DFT results

r²SCAN+rVV10 gives C<sub>4</sub>H<sub>9</sub>Br<sub>2</sub>NO<sub>2</sub>Pb<sub>2</sub> (space group P-1) an average N Bader charge of -1.14 e, an average H Bader charge of 0.07 e, an average Pb Bader charge of 1.31 e, an average C Bader charge of 0.42 e, an average O Bader charge of -1.20 e and an average Br Bader charge of -0.68 e. r2SCAN gives LaNiCuP<sub>2</sub> (space group I-4m2) a size of the Ni NMR quadrupolar coupling C<sub>Q</sub> of 5.23 MHz, a position of the highest-frequency peak in the nickel NQR spectrum of 2.61 MHz, a V<sub>zz</sub>(Cu) of 0.99 ×10²¹ V/m², an EFG asymmetry parameter η at the Cu site of 0.00, a size of the Cu NMR quadrupolar coupling C<sub>Q</sub> of 5.28 MHz and a position of the highest-frequency peak in the copper NQR spectrum of 2.64 MHz.